First-principles data

BaCuLuSTe2 (Cmcm) by r2SCAN meta-GGA => crystallographic density D_x 6.69 g/cm^3, energy above the convex hull of competing phases 26 meV/atom, E_coh per atom 4.54 eV atom⁻¹
F8OsV (P2/c) by r²SCAN+U => crystallographic density D_x 5.02 g/cm^3, electronic DOS g(E_F) 0.12 per eV per atom
RhTaO4 (I41md) by r2SCAN meta-GGA => crystallographic density D_x 8.58 g/cm^3, E_coh per atom 6.31 eV atom⁻¹
Cl4CsKRb2 (I4/mmm) by r²SCAN+rVV10 => crystallographic density D_x 3.35 g/cm^3, energy above the convex hull of competing phases 30 meV/atom, E_coh per atom 3.34 eV atom⁻¹